- tetragonal Cr₄CuS₈Zn (I-4m2), neutral chromium vacancy defect, 28-site supercell: r²SCAN average outward displacement of the defect's nearest neighbors 0.087 Å, displacement d_max of the most displaced host atom 0.133 Å
- tetragonal Mn₃NbTi₂ (P4/mmm), neutral niobium-on-manganese antisite (next to 8 Ti), 24-site supercell: r²SCAN average outward displacement of the defect's nearest neighbors 0.032 Å, displacement d_max of the most displaced host atom 0.043 Å
- trigonal C₂HfNZr₂ (P3m1), neutral carbon vacancy defect (next to 3 Hf and 3 Zr), 24-site supercell: r²SCAN average outward displacement of the defect's nearest neighbors 0.073 Å, displacement d_max of the most displaced host atom 0.083 Å
- Si2CGe (Pmc21), neutral Si vacancy (site 4 of 4), 32-atom cell: r²SCAN (remark: doubtful: a label or description may not fit the structure that was computed) average outward displacement of the defect's nearest neighbors 0.319 Å